First-principles data

Within HSE06, AgCsMoS4 (I-4) is found to have a calculated smallest valence-to-conduction band separation at the same k-point of 2.46 eV.

Within r2SCAN, HTB-iron(III) fluoride is found to have a G-modulus of 38 GPa and an elastic modulus of 79 GPa.

Within diffusion Monte Carlo on cohesion (with LDA's fixed nodes, against r²SCAN+rVV10), F7Sb2 (P2_1/m) is found to have a change in cohesive energy on going from DFT to diffusion QMC of -0.12 eV atom⁻¹.

perovskite strontium hafnium sulfide (start: r²SCAN) was studied in G0W0@r²SCAN, where its G0W0-corrected r2SCAN minimum direct band gap equals 1.92 eV and its direct QP gap minus fundamental QP gap (G_0W_0 from r2SCAN) equals 0.00 eV.